InGaSSe2 [Cc]
functional: HISS
remark: doubtful: it includes the strain energy of another functional's geometry
energy of mixing ΔE_mix (reference states: In2SSe2 and Ga2SSe2, both in space group I41md): -2.793 meV per atom

ordered In1.5Ga0.5SSe2 [Cm]
functional: DFT-HSE06
remark: doubtful: it includes the strain energy of another functional's geometry
energy of mixing ΔE_mix (reference states: In2SSe2 and Ga2SSe2, both in space group I41md): -0.212 meV per atom

ordered In0.5Ga1.5SSe2 [Cm]
functional: DFT-HSE06
remark: doubtful: it includes the strain energy of another functional's geometry
energy of mixing ΔE_mix (reference states: In2SSe2 and Ga2SSe2, both in space group I41md): 0.565 meV per atom